Computed values

At the HSE06 on r²SCAN geometries level, a Ga atom (bonded to 4 O; 3.44 Å from the defect) at an O vacancy (charge 0; the missing O was bonded to 1 In, 1 Ga and 2 Zn; nearest metals Ga at 1.5 Å, Zn at 1.5 Å, Zn at 2.3 Å, In at 2.7 Å and Ga at 3.4 Å) in amorphous oxide with a metal composition of In:Ga:Zn = 1:3:2 (remark: such values missed their lab check; a learned potential made the glass; the sign means little, as η is near 1) shows a ⁷¹Ga QCC (C_Q) of 16.7 MHz.
According to optB88-vdW on rev-vdW-DF2 geometries, an ordered monolayer of the silanetriol C8H20O3Si (O-H* + R-Si(OH)3 → O-Si(OH)2R* + H2O, R = octyl) on 4H-SiC(0001), with one OH on each top Si atom (4.07 molecules per nm², 1 per cell) (remark: not checked against measurements; on the hexagonally stacked one of this polytype's two terraces; the silanes aren't cross-linked) has a grafting energy per molecule from the vapour onto the ungrafted surface (favourable when negative) of -1.34 eV.
According to HSE06, oxygen vacancy (V_O) in amorphous indium zinc oxide with In:Zn = 1:5 (150-atom sample no. 1) (remark: a learned potential made the glass; not checked against measurements; the RPA puts such levels lower in energy; corrected for the glass's own relaxation) has a (+2/0) charge transition level below the conduction band minimum, between the most stable site of each charge state of -0.17 eV.
According to rev-vdW-DF2//r²SCAN+rVV10, tetrakis(dimethylamido)hafnium adsorbed on a full inhibitor layer of hexanethiol (bound by HexSH + OH* → C6H13S* + H2O; 4.2 per nm²) on amorphous HfO<sub>2</sub> with 6.7 OH/nm² (1.19 nm² cell) (remark: not checked against measurements; one patch of a glass that a learned potential made) has an adsorption energy for molecular (undissociated) adsorption, negative if favourable of -0.63 eV.
According to DD-PBE0 on HSE06 geometries, Se on Si's site in diamond cubic Si (Fd-3m) (charge +1, spin 1/2, about Td symmetry, nucleus: Si with 4 Si at 2.35 to 2.36 Å, 3.71 Å from the atom with the most spin, mean of 12 alike) (remark: the isotropic part lacks core polarization) has an isotropic HFCC of ²⁹Si of -8.85 MHz and an axial component b of the ²⁹Si hyperfine tensor (A∥ = a + 2b) of -0.53 MHz.
At the ωB97M-V without VV10//ωB97X-D3(BJ) level, gaseous SiCl(OSiH3) (name: chloro(siloxo)silicon) (remark: not checked against measurements) shows an orientationally averaged static electronic polarizability of 10.6 Å3.
According to PBEsol ΔSCF on r²SCAN+rVV10 geometries, an O atom (in C4H10AlO4; bonded to O and Al) of the adsorbed product of the step O-AlMe(OiPr)* + O3 → O-Al(OiPr)(OOOMe)* (earlier: AlMe2(OiPr) monomer binds at O-H and loses Me as CH4) on (101) surface of α-cristobalite SiO<sub>2</sub> with a single-silanol density of 4.9 nm⁻² (coverage 0.61 per nm²) (remark: its lab check passed, but had no case like this; the product may have lower forms; less sure, as electrons probably drifted into a level that the hole pulls down) has an E<sub>B</sub>(O 1s) (adsorbate-free surface E<sub>vac</sub> = 0, calibrated to one experimental line) of 538.52 eV and an O 1s chemical shift referenced to the substrate's own O 1s line of 0.58 eV.
According to transition-state theory on optB88-vdW//r²SCAN+rVV10 (no better than guessing on published processes), the initial uptake of AsH3 with no inhibitor on bare Si(100), with buckled dimers (p(2×2)) versus methylated amorphous SiO2 (a model of SiOCH), with 2.8 Si-CH3 and 1.4 OH per nm² (precursor at 10 Pa) (remark: r2SCAN+rVV10 missed its lab check on sticking probabilities; first steps on ideal surfaces, not a film's selectivity; one patch of a glass that a learned potential made; the limits are for a further step that takes 1 s or no time; the slab may have a lower form; this approach missed its lab check on selectivity) has a lower limit of log₁₀[r<sub>uptake</sub>(bare Si)/r<sub>uptake</sub>(SiOCH)] at 500 °C of 13.9, a lower limit of log₁₀[r<sub>uptake</sub>(bare Si)/r<sub>uptake</sub>(SiOCH)] at 600 °C of 10.9, an upper limit of the log10 uptake rate ratio, bare Si vs. SiOCH, at 500 °C of 16.6 and an upper limit of the log10 uptake rate ratio, bare Si vs. SiOCH, at 600 °C of 14.9.
At the scalar-relativistic r²SCAN level, the isolated neutral N–Mg diatomic system (lowest electronic state found, classical scattering by the repulsive part of the potential, Mg striking N at rest, by laboratory energy) (remark: not checked against measurements) shows a nuclear stopping cross-section S<sub>n</sub>(E) at E = 274 eV of 221 eV Å², a nuclear stopping cross-section S<sub>n</sub>(E) at E = 821 eV of 334 eV Å², a nuclear stopping cross-section S<sub>n</sub>(E) at E = 2735 eV of 473 eV Å² and a nuclear stopping cross-section S<sub>n</sub>(E) at E = 8206 eV of 513 eV Å².
At the RPBE on rescaled r²SCAN geometries level, a free-standing 0.72 nm thick (100) film of NiSi2 (Fm-3m) (5 atomic layers, both faces Si-terminated, 300 K, current along [011]) (remark: not checked against measurements) shows a ballistic Landauer conductance per width of 9.19 G₀/nm, a specific ballistic conductance G<sub>b</sub>/A of 0.975 ×10¹⁵ S/m², a Sharvin conductance per unit area relative to the bulk value of 1.64 and a ratio of electrical conductivity to that of the bulk for a common constant relaxation time of 1.99.
According to r²SCAN+rVV10, a 2-atom Cu cluster on β-Si<sub>3</sub>N<sub>4</sub>(10-10) with 4.5 NH<sub>2</sub> and 4.5 NH per nm² (lowest heaped or upright form) (remark: may include a change of the surface itself; an atom lies within the surface) has a r<sub>min</sub>(Cu-Cu) within the cluster of 2.23 angstrom, a shortest bond length to surface N of 2.06 angstrom, a net atomic charge summed over the cluster, Bader method of -0.09 e, a μ<sub>spin</sub>(cluster), Hirshfeld of 0.0 μB and a cluster/support interaction energy with the isolated cluster kept at its adsorbed geometry (positive for attraction) of 2.01 eV.
At the optB88-vdW//rev-vdW-DF2 level, O2 adsorbed on Rh(111) precovered with 6.0 CO per nm² (1.01 nm² cell) (remark: the same calculation in rev-vdW-DF2 missed its lab check on clean surfaces; an adsorbed state may be short-lived) shows a coverage-induced change in adsorption energy from the clean surface (positive if weaker) of 0.17 eV.
At the PBE0-D3(BJ)/SMD//B3LYP-D4 with no outer waters and a literature proton hydration energy level, the acid ionization [NbO(C<sub>6</sub>H<sub>5</sub>O<sub>2</sub>)(OH)<sub>2</sub>(H<sub>2</sub>O)](aq) ⇌ H⁺(aq) + [NbO(C<sub>6</sub>H<sub>4</sub>O<sub>2</sub>)(OH)<sub>2</sub>(H<sub>2</sub>O)]⁻(aq) (ligand, in any protonation state: catecholate) (remark: the same calculation in ωB97M-V/SMD missed its lab check; the method's mean absolute error on like measurements is 4.1 log units) shows a pKa (25 °C) of 1.5.
At the a collision-limit estimate on r²SCAN-D4//PBE0-D3(BJ) level, the gas-phase reaction Fe(C2H4)(CO)4 → Fe(C2H4)(CO)3 + CO (remark: not checked against measurements; a ground state's spin is unsure) shows an upper-limit estimate of log10(k<sub>∞</sub> / s⁻¹) at T = 200 °C of 1.1, an upper-limit estimate of log10(k<sub>∞</sub> / s⁻¹) at T = 300 °C of 4.3 and an upper-limit estimate of log10(k<sub>∞</sub> / s⁻¹) at T = 400 °C of 6.6.
According to PBE0-D3(BJ) on r²SCAN+rVV10 geometries, one He atom in amorphous Nb2O5 (at one cell's lowest site, centred 2.65 Å from the nearest atom of the undisturbed glass, closest contact He to O 2.68 Å) (remark: not checked against measurements; a learned potential made the glass) has an E(host + dissolved gas) − E(host) − E(free gas) of 0.01 eV.
At the a collision-limit estimate on ωB97M(2)//PBE0-D3(BJ) level, the gas-phase reaction SbMe2(NEt2) → SbMe2 + NEt2 (remark: not checked against measurements) shows an upper-limit estimate of log10(k<sub>∞</sub> / s⁻¹) at T = 200 °C of -5.4, an upper-limit estimate of log10(k<sub>∞</sub> / s⁻¹) at T = 300 °C of -1.1 and an upper-limit estimate of log10(k<sub>∞</sub> / s⁻¹) at T = 400 °C of 1.9.
According to LC-ωPBE-D3(BJ)/SMD//B3LYP-D4, hydrolysis of the Si–N bond in the SiCN cluster model Si(OH)<sub>3</sub>-NHCH<sub>3</sub> by H2O in aqueous solution (3 further explicit waters, in pure water, associative path) (remark: this method missed its lab check; in ωB97M-V/SMD it lies below a neighboring minimum, so is no barrier from that side) has a Gibbs free energy of the first transition state (Si-O bond formation and H transfer) relative to the separated reactants at 25 °C of 48.3 kJ/mol and a Gibbs energy ΔG at 25 °C of transition state 2 (2 hydrogen transfers) referenced to infinitely separated reactants of 41.4 kJ/mol.
According to scalar-relativistic r²SCAN, the isolated neutral Mg–Sn diatomic system (lowest electronic state found, spin-unrestricted) has a mean-square total spin ⟨S²⟩ at a distance of 0.5 Å of 0.00, a mean-square total spin ⟨S²⟩ at a distance of 0.6 Å of 0.00, a mean-square total spin ⟨S²⟩ at a distance of 0.7 Å of 0.00, a mean-square total spin ⟨S²⟩ at a distance of 0.8 Å of 0.81, a mean-square total spin ⟨S²⟩ at a distance of 0.9 Å of 2.01 and a mean-square total spin ⟨S²⟩ at a distance of 1 Å of 2.01.
According to RPBE//rev-vdW-DF2, CHNH(ads) on Al-terminated CuAl<sub>2</sub>(001), θ phase (remark: the same calculation in rev-vdW-DF2 missed its lab check) has a formation energy (gas-phase references: CH<sub>4</sub>, NH<sub>3</sub>, H<sub>2</sub>) of 1.44 eV.
At the optB88-vdW//rev-vdW-DF2 level, Zn(acac) adsorbed on Co(0001) (acac: acetylacetonate) (remark: the same calculation in rev-vdW-DF2 missed its lab check; some starts fell apart, so it may be short-lived) shows a formation energy referenced to solid Zn and gas-phase CH<sub>4</sub>, H<sub>2</sub>O and H<sub>2</sub> of 3.64 eV.
At the rev-vdW-DF2//r²SCAN+rVV10 level, the reaction AlMe3 → AlMe2* + Me* (AlMe3 = trimethylaluminium) at a full inhibitor layer of (dimethylamino)trimethylsilane (bound by SiMe3(NMe2) + H* → SiC3H9* + C2H7N; 2.7 per nm²), less one molecule per cell, on amorphous Al<sub>2</sub>O<sub>3</sub> with 7.2 OH/nm² (1.11 nm² cell) (remark: not checked against measurements; from a constrained structure, not a true saddle; one patch of a glass that a learned potential made; the slab has a lower form) shows a transition-state energy relative to the separated reactants of 0.41 eV, an energy barrier with respect to the adsorbed state of 1.99 eV and a shift of the transition-state energy by the inhibitor, inhibited less uninhibited surface, each at its best site of 1.45 eV.
At the LAK on r²SCAN geometries level, an O atom (bonded to 3 In; 3.24 Å from the defect) at interstitial H (charge -1; as a hydroxyl; nearest metals Ga at 2.5 Å, Zn at 2.5 Å, In at 2.7 Å, Zn at 3.0 Å and In at 3.1 Å) in InGaZnO<sub>4</sub> (amorphous, low density, 5.24 g/cm³) (remark: such values missed their lab check; a learned potential made the glass; it may ionize in a larger cell; metals trap two of the electrons, and in HSE06 such forms are almost never as stable as charge +1; includes a lasting rearrangement of the glass) shows a ¹⁷O quadrupolar coupling constant C_Q of 5.23 MHz.
According to harmonic transition-state theory on rev-vdW-DF2, bond cleavage in Ta(NH<sub>2</sub>)Br* yielding Ta(NH)Br* + H* on ε-TaN(10-11) terminated by N atoms (remark: this method missed its lab check on barriers) has a log10 of the rate constant of the forward reaction in s⁻¹ at 200 °C of 5.6, a log10 of the rate constant of the forward reaction in s⁻¹ at 300 °C of 6.9, a log10 of the rate constant of the forward reaction in s⁻¹ at 400 °C of 7.8 and a log10(k<sub>rev</sub>/s⁻¹) at 300 °C, per site at unit coverages of -2.5.
At the transition-state theory on rev-vdW-DF2//r²SCAN+rVV10 level, the reaction Si(nBu)(OH)3 → C4H11O3Si* + H* (by C-H scission; Si(nBu)(OH)3 = butyltrihydroxysilane) on bare Cu(111) slab (0.88 nm² cell, gas at 10 Pa) (remark: this method missed its lab check on sticking probabilities; crowded by its periodic images; with estimated vibrations) shows a lg(k/s⁻¹) for the reaction starting from the adsorbed state, 250 °C of -0.6.
At the r²SCAN+rVV10 level, a surface O atom (bonded to 2 H and Zr; donating an H bond to S; 0.4 Å above the adsorbate-free surface's top heavy atom) beside reacted PhSH (split into C6H5S (on Zr) and H (on O)) on ZrO<sub>2</sub>(-111) (monoclinic, hydroxylated, bridging OH at 4.5 nm⁻²) (coverage 0.75 per nm²) (remark: other products may be lower) shows a minimum O–H bond length of 0.97 angstrom, a longest O–H bond length of 1.02 angstrom, a bond length d(O-Zr) of 2.29 angstrom and a H···A contact length of the donated hydrogen bond (A = S) of 2.03 angstrom.
At the RPBE//rev-vdW-DF2 level, the F-transfer step from adsorbed CF<sub>4</sub> to the Ir(111) surface, CF<sub>4</sub>* → CF<sub>3</sub>* + F* (remark: not checked against measurements) shows a Δ<sub>r</sub>E for separately adsorbed species of 0.33 eV.
At the r²SCAN+rVV10 level, a single Cl atom on freestanding graphene with a pore formed by removing one C₆ ring and replacing the 6 edge atoms with N (where it lands) shows a vertical distance from the central plane of the sheet of 2.10 angstrom, a Bader net charge Q_Cl of -0.22 e, a magnetic moment in the PAW sphere of Cl of 0.54 μB, a distance from the guest Cl to the nearest N atom in the sheet of 2.42 angstrom, a maximum displacement of the membrane atoms of 0.09 angstrom and a net spin magnetisation of 1 μB.
According to PBEsol on r²SCAN geometries, Y solute in NiSi (Pnma, no. 62) (rich limits set by the pure elements or spontaneous vacancies, ignoring other compounds) (remark: the same calculation in r2SCAN missed its lab check; this route is in doubt) has a Q (V_Ni mechanism, equilibrium, Ni-rich, from the most stable site) of 5.91 eV and an equilibrium E<sub>a</sub> for Ni-vacancy-assisted diffusion from the ground-state site, Si-rich of 2.36 eV.
According to HSE06 on r²SCAN geometries, an O atom (bonded to 1 In and 3 Zn; 3.82 Å from the defect) at interstitial H (charge -1; as a hydroxyl; nearest metals Zn at 2.3 Å, Zn at 2.4 Å, Zn at 2.5 Å, Zn at 2.7 Å and Zn at 2.9 Å) in amorphous ternary oxide containing indium and zinc in a mole ratio of 1 to 3 (remark: such values missed their lab check; a learned potential made the glass; it may ionize in a larger cell; metals trap two of the electrons, and in HSE06 such forms are almost never as stable as charge +1; includes a lasting rearrangement of the glass) has a ¹⁷O quadrupolar coupling constant C_Q of -2.56 MHz.
According to r²SCAN, substitutional In on the Ga site at a pure-screw threading dislocation (b = c) in GaN (P6<sub>3</sub>mc, no. 186) (Burgers vector [0001], line along [0001], lowest core structure found, one defect per 10.4 Å of line) (remark: this method missed its lab check in Si) has a segregation energy to the dislocation with E<sub>F</sub> at VBM + 1.02 eV, sign chosen so that positive means attraction of 0.68 eV and a segregation energy to the dislocation with E<sub>F</sub> at VBM + 2.25 eV, sign chosen so that positive means attraction of 0.68 eV.
At the r²SCAN+rVV10 level, the reaction Ru(PhEt)(Et-chd) → C16H21Ru* + H* (by C-H scission; Ru(PhEt)(Et-chd) = (1-ethyl-1,4-cyclohexadiene)(ethylbenzene)ruthenium) on bare Mo(110) slab (1.12 nm² cell) (remark: crowded by its periodic images) shows a d<sub>TS</sub>(C–H) of the bond cleaved in the reaction of 1.61 angstrom, a lower bound on the magnitude of the imaginary vibrational frequency at the transition state of 1027 cm⁻¹ and a ZPE correction to E<sub>TS</sub> (reference: separated reactants) of -0.37 eV.
At the r²SCAN+rVV10 level, a bilayer of α-In2Se3 (fourfold side up) on α-In2Se3 (fourfold side down) in AbBcA AcBbA stacking (under a vertical pressure of 0.5 GPa, sites lettered from the bottom, anions in capitals) (remark: not checked against measurements; a layer's own planes slip at some shifts, so it may keep its form only by symmetry) shows an energy (enthalpy) relative to AbBcA BaCcB stacking of 135.13 meV per unit cell and an interlayer distance between facing atomic planes of 3.757 angstrom.